Computed values

| Crystal | Symmetry | Case | Theory | Remark | Result |
|---|---|---|---|---|---|
| Al3NP2 | P6_3mc, hexagonal | neutral Al(P) (site 1 of 2), 48-atom cell, from the pure elements | GGA-PBEsol | doubtful | ΔEf 3.57 eV |
| YSc4(110) | I4/m, tetragonal | 15.5 Å film | DFT-LDA | doubtful: it includes the strain energy of another functional's geometry | E_surf 1.36 J m⁻² |
| Ti2AlC MAX phase | P6_3/mmc, hexagonal | Si(Ti), 1 in 16 | r²SCAN | - | lattice parameter a 3.043 Å; lattice parameter c 13.65 Å; average of the 3 shortest interatomic distances from the doping site 1.982 Å; ΔV/V (per-atom volumes) -1.238 % |
| ordered Sr0.5Ca0.5O2 | C2/m, monoclinic | - | r²SCAN | doubtful: it relaxed to a cell whose proportions differ from the given one's by over 8% | hole effective mass mh* harmonically averaged over directions 2.590 m₀ |
| TiCu4ZnAl2 | P4/mmm, tetragonal | - | r²SCAN | - | mean density of states in a window of roughly ±0.4 eV centred on EF 0.389 states/eV per atom |
| UAu2 | P6/mmm, hexagonal | Ga(Au), 1 in 24 | GGA-PBEsol | not the ground state | lattice parameter a 4.777 Å; lattice parameter c 2.930 Å; average of the 11 shortest interatomic distances from the doping site 2.975 Å; ΔV/V (per-atom volumes) -0.182 % |
| PdGeS3 | - | Au(Pd) in a sheet, 1 in 4 | HSE | doubtful: it includes the strain energy of another functional's geometry | ΔE_sub 1.90 eV |
| CrCo7 | Fm-3m | - | PBEsol+DMFT | - | long-time d-shell moment in the paramagnet (maximum over sites) 1.064 μ_B; maximum equal-time d-shell moment 2.411 μ_B |
| HfZrMoN3 | P-6m2, hexagonal | Nb(Zr) (site 1 of 2), 1 in 8 | BEEF-vdW | - | mean density of states in a window of roughly ±0.4 eV centred on EF 0.530 states/eV per atom |
| HfSn2S6 | P-3m1, trigonal | neutral V(Hf), 36-atom cell | rev-vdW-DF2 | doubtful: the moment doesn't fit the electron count, so bands are partly filled on this k-mesh | total spin magnetic moment of the cell 0.667 μ_B; largest atomic spin magnetic moment 0.074 μ_B |
| PbAt2 | P6_3mc, hexagonal | two-dimensional structure, 4 layers | HISS+SOC | - | calculated smallest direct gap 0.935 eV |
| Pd2AgSb(110) | Fm-3m, cubic | 6.8 Å film | GGA-PBEsol | doubtful | mean density of states in a window of roughly ±0.2 eV centred on EF 0.496 states/eV per atom |
| Sc4AgCu | P4/mmm | Au substituting for Cu, 1 in 4 | r²SCAN | doubtful | ΔE_sub -1.39 eV |
| Ac2SiBr2 | P-3m1, trigonal | - | HISS | - | calculated smallest direct gap 1.013 eV |
| triiron aluminide(100) | I4/mmm, tetragonal | 4.0 Å film | SevenNet-0 (machine-learned potential) | - | E_surf 1.96 J m⁻² |
| LaIrAs2 | - | (11-20)-oriented film, about 10 Å thick (on the ordered crystal's own axes) | HISS | - | mean density of states in a window of roughly ±0.2 eV centred on EF 0.248 states/eV per atom |